Simulation summary

## tetragonal YRhPdGe2 [P4/nmm]
DFT (r2SCAN) results
plasma frequency: 4.52 eV
rms Fermi velocity: 6.20 ×10⁵ m/s
resistivity times mean free path: 15.4 ×10⁻¹⁶ Ω m²
lowest plasma frequency: 3.49 eV
highest plasma frequency: 4.96 eV
resistivity times mean free path along best axis: 12.7 ×10⁻¹⁶ Ω m²

## tetragonal Ca2Pd3CuGe4 [P-4m2]
DFT (r2SCAN) results
plasma frequency: 5.30 eV
rms Fermi velocity: 6.82 ×10⁵ m/s
resistivity times mean free path: 12.3 ×10⁻¹⁶ Ω m²
lowest plasma frequency: 3.74 eV
highest plasma frequency: 5.92 eV
resistivity times mean free path along best axis: 9.60 ×10⁻¹⁶ Ω m²

## tetragonal Zr4AlGe7 [I-4m2]
DFT (r2SCAN) results
plasma frequency: 2.69 eV
rms Fermi velocity: 5.44 ×10⁵ m/s
resistivity times mean free path: 38.7 ×10⁻¹⁶ Ω m²
lowest plasma frequency: 1.82 eV
highest plasma frequency: 3.03 eV
resistivity times mean free path along best axis: 30.7 ×10⁻¹⁶ Ω m²

## monoclinic Co2PdTa4Se12 [C2/m]
r²SCAN+rVV10 results
plasma frequency: 1.14 eV
rms Fermi velocity: 4.18 ×10⁵ m/s
resistivity times mean free path: 179 ×10⁻¹⁶ Ω m²
lowest plasma frequency: 0.16 eV
highest plasma frequency: 1.94 eV
resistivity times mean free path along best axis: 65.4 ×10⁻¹⁶ Ω m²